Simulation summary

We ran DFT (LDA) on a Bi_Si center in TiSi2 [P3212, no. 153] (sublattice concentration 1/18) (remark: doubtful: it includes the strain energy of another functional's geometry) and found that its substitution energy E_sub is 2.05 eV. When the (100) surface of CaPd2Sn [Pmmn] (11.4 Å film) is calculated with DFT-HSE06, the DOS near EF (about ±0.2 eV) is 0.372 states/eV per atom. When Hg2MgBe2Se3Te2 [Cm, no. 8] is calculated with DFT-PBEsol, the bulk modulus B0 is 52 GPa. We ran DFT-HSE06 on the (11-20) facet of Ni2CuAl2 [P3m1, no. 156] (thickness t = 4.0 Å) and found that its calculated electronic band gap is 0.00 eV. When a neutral Ge_V center (site 3 of 4) in V6WGe [Amm2, no. 38] (calculated in a cell of 32 atoms) is calculated with SCAN, the DOS near EF (about ±0.4 eV) is 0.919 states/eV per atom. We ran DFT-HSE06 on a Zr_W center (12-fold site) in A15 W (sublattice concentration 1/32) and found that its DOS near EF (about ±0.4 eV) is 0.363 states/eV per atom. When the (001) surface of Ni8ZnSi2 [Immm] (10.6 Å film) is calculated with DFT (LDA), the DOS near EF (about ±0.2 eV) is 1.065 states/eV per atom. We ran DFT-PBEsol on CsK2Br3 [P-3m1] and found that its calculated electronic band gap is 4.27 eV. When a Zn_Ga center (site 2 of 2) in ordered Ga0.375Al0.625P [Amm2, no. 38] (sublattice concentration 1/6) is calculated with PET-OMAD-S (machine-learned potential), the substitution energy E_sub is 0.84 eV. We ran DFT-r2SCAN on the (100) facet of Pd8As2P [C2/m, no. 12] (thickness t = 20.2 Å) and found that its WF is 4.80 eV. We ran optB88-vdW on the (010) facet of Y6As5Bi [C2/m, no. 12] (thickness t = 6.2 Å) (remark: doubtful: it includes the strain energy of another functional's geometry) and found that its E_surf is 1.65 J m-2. When Ti3Ir2In3 [P-62m, no. 189] is calculated with BEEF-vdW (remark: doubtful: it includes the strain energy of another functional's geometry), the E_form is -0.46 eV atom⁻¹.